{"compound": "MnP-type PtSi", "method": "OFR2", "density of states within about 0.2 eV of the Fermi energy [states/eV per atom]": 0.227}
{"compound": "V3Al", "space_group": "Pm-3n", "method": "optB86b-vdW", "density of states within about 0.2 eV of the Fermi energy [states/eV per atom]": 1.864, "near-EF spin polarization [%]": 1.21, "largest atomic spin magnetic moment [Bohr magnetons]": 0.153}
{"compound": "MoGeSi", "space_group": "C2/m", "method": "r²SCAN", "density of states within about 0.2 eV of the Fermi energy [states/eV per atom]": 0.088, "Drude plasma energy ħω_p averaged over directions [eV]": 2.208, "ρ0λ averaged over transport directions [10⁻¹⁶ Ω m²]": 60.21}
{"compound": "TiMo3CN3", "space_group": "Pm-3m", "method": "HSE", "density of states within about 0.2 eV of the Fermi energy [states/eV per atom]": 0.463, "VRH shear modulus G [GPa]": 148.4, "Young's modulus (Voigt–Reuss–Hill average) [GPa]": 391.5, "C11 [GPa]": 748.8, "C12 [GPa]": 165.4, "C44 [GPa]": 91.04}
{"compound": "Ti5Pt3", "space_group": "P-4m2", "method": "r²SCAN", "density of states within about 0.2 eV of the Fermi energy [states/eV per atom]": 0.693}
{"compound": "TaAu2", "space_group": "P63/mmc", "system": "on the lattice of TaRh2", "method": "r²SCAN", "density of states within about 0.2 eV of the Fermi energy [states/eV per atom]": 0.525}
{"compound": "ordered Sn0.5Ge0.25Si0.25", "space_group": "P3m1", "system": "+1.5% biaxial strain in (11-20), no Poisson relaxation", "method": "HSE", "density of states within about 0.2 eV of the Fermi energy [states/eV per atom]": 0.136}
{"compound": "PtIrCu2", "space_group": "Fm-3m", "system": "at the lattice parameters of PtAgCu2", "method": "TM", "density of states within about 0.2 eV of the Fermi energy [states/eV per atom]": 1.428, "average band velocity magnitude at EF [10⁵ m/s]": 2.557, "near-EF spin polarization [%]": -37.77, "largest atomic spin magnetic moment [Bohr magnetons]": 0.588}
{"compound": "YGaH6", "space_group": "R-3m", "system": "at the lattice parameters of YRhH6", "method": "LDA", "density of states within about 0.2 eV of the Fermi energy [states/eV per atom]": 0.104}
{"compound": "RbO3", "space_group": "P21", "method": "LDA", "density of states within about 0.2 eV of the Fermi energy [states/eV per atom]": 0.784}
{"compound": "CV2", "space_group": "P-3m1", "system": "[0001], [1-100] shear strain component = +3.6%", "method": "AM05", "density of states within about 0.2 eV of the Fermi energy [states/eV per atom]": 0.545, "average band velocity magnitude at EF [10⁵ m/s]": 2.462, "strain-induced change in total energy [meV/atom]": 0.266, "σ_shear [GPa]": -0.206}
{"compound": "Pd2B", "space_group": "P63/mmc", "method": "SCAN", "density of states within about 0.2 eV of the Fermi energy [states/eV per atom]": 0.524}
{"compound": "CoPt2NiSi2", "space_group": "R3m", "system": "+1.5% biaxial strain in the (0001) plane", "method": "WC", "density of states within about 0.2 eV of the Fermi energy [states/eV per atom]": 0.344}
{"compound": "AuInSn", "space_group": "P42/mmc", "method": "HSE", "density of states within about 0.2 eV of the Fermi energy [states/eV per atom]": 0.389}
{"compound": "V2Mo3", "space_group": "R-3m", "method": "r²SCAN", "density of states within about 0.2 eV of the Fermi energy [states/eV per atom]": 0.582, "Drude plasma energy ħω_p averaged over directions [eV]": 6.291, "basal-plane Drude plasma energy ħω_p [eV]": 6.463, "intraband plasma frequency ωp (E ∥ c) [eV]": 5.932, "ρ0λ averaged over transport directions [10⁻¹⁶ Ω m²]": 8.047, "resistivity–mean free path product in the basal plane [10⁻¹⁶ Ω m²]": 7.694}
{"compound": "CsLiCdF6", "space_group": "P312", "method": "HSE", "density of states within about 0.2 eV of the Fermi energy [states/eV per atom]": 0.849}
{"compound": "TiNb3C2P2", "space_group": "P3m1", "method": "GGA-PBEsol", "density of states within about 0.2 eV of the Fermi energy [states/eV per atom]": 0.266, "VRH shear modulus G [GPa]": 152.9, "Young's modulus (Voigt–Reuss–Hill average) [GPa]": 376.2, "C11 [GPa]": 387.2, "C12 [GPa]": 122.0, "C13 [GPa]": 167.9}
{"compound": "Zr2Nb4C3", "space_group": "P-3m1", "method": "BLYP", "density of states within about 0.2 eV of the Fermi energy [states/eV per atom]": 0.820}
{"compound": "Ba2SrCaCu", "space_group": "P4/mmm", "system": "at the lattice parameters of Ba2SrCaAg", "method": "r²SCAN-L", "density of states within about 0.2 eV of the Fermi energy [states/eV per atom]": 1.080}
{"compound": "KSrMgIn", "space_group": "F-43m", "method": "HSE", "density of states within about 0.2 eV of the Fermi energy [states/eV per atom]": 0.750, "average band velocity magnitude at EF [10⁵ m/s]": 5.966}
{"compound": "SrAl", "space_group": "I4/mmm", "system": "at the lattice parameters of BaAl", "method": "HSE", "density of states within about 0.2 eV of the Fermi energy [states/eV per atom]": 0.565}
{"compound": "Ta4Mo", "space_group": "R-3m", "method": "SCAN+rVV10", "density of states within about 0.2 eV of the Fermi energy [states/eV per atom]": 1.004}
{"compound": "ScMoSnN", "space_group": "P-6m2", "method": "r²SCAN", "density of states within about 0.2 eV of the Fermi energy [states/eV per atom]": 0.390}
{"compound": "Zr2AuCu", "space_group": "P4/mmm", "method": "GGA-PBEsol", "density of states within about 0.2 eV of the Fermi energy [states/eV per atom]": 1.155, "average band velocity magnitude at EF [10⁵ m/s]": 2.680, "VRH shear modulus G [GPa]": 21.18, "Young's modulus (Voigt–Reuss–Hill average) [GPa]": 60.49, "Drude plasma energy ħω_p averaged over directions [eV]": 4.437, "basal-plane Drude plasma energy ħω_p [eV]": 4.172}